tetragonal Al1 Br4 Cl2 Cs2 In1 (100) surface (I4/mmm), 11.9 Å film | HSE06@PBE (remark: doubtful: the cell's symmetry or starting geometry may have kept it from a lower structure) | electron affinity: 3.43 eV
MoCrO5S (Pm), sheet, 1 layer | r2SCAN+rVV10 (remark: doubtful) | electron affinity: 6.43 eV